Computed values

We ran mBJ on KN3 (#166) and found that its calculated Eg^dir is 6.111 eV. When PtSn2Mo2S10 (#164) is calculated with TM (remark: doubtful: it includes the strain energy of another functional's geometry), the formation energy per atom is -0.51 eV/atom. We ran GGA-PBEsol on A15 Nb3Te and found that its electron-phonon coupling constant λ is 0.589 and its electronic mean free path at T = 300 K is 4.211 nm. We ran BEEF-vdW on InPdNb4 (#10) and found that its average DOS within approximately ±0.4 eV of the Fermi level is 0.748 states/eV per atom. We ran GGA-PBEsol on NbSc2LiO6 (#146) and found that its K0 is 111 GPa. When Al2Ga4N4SbP (#8) is calculated with r²SCAN, the formation energy per atom is -0.41 eV/atom. We ran r²SCAN on In2Ca2O5 (#121) and found that its total (electronic + ionic) dielectric constant is 10.9. We ran PET-MAD-S 1.6 (machine-learned potential) on SnZrO4 (#113) (2 + 2 superlattice) and found that its volume per atom is 12.5 Å³ per atom. When Nb4N5 (I4/m) (-1.6% biaxial strain in the (001) plane) is calculated with HSE, the calculated band gap Eg is 0.00 eV. We ran HSE on tetragonal InAgS2 and found that its calculated band gap Eg is 1.52 eV. Measurements on InAgS2 (I-42d) find a band gap of 1.9 eV (chalcopyrite, direct, at unspecified low temperature, electroreflectance). We ran GGA-PBEsol on FeWV4 (#65) and found that its average DOS within approximately ±0.2 eV of the Fermi level is 0.542 states/eV per atom, its GH is 107.7 GPa, its E_Hill is 280.7 GPa, its νH is 0.303, its aggregate compressional wave velocity VP is 6.305 km/s and its polycrystalline shear wave velocity is 3.351 km/s. When ZrSiSb2 (Amm2) is calculated with HSE, the calculated band gap Eg is 0.00 eV.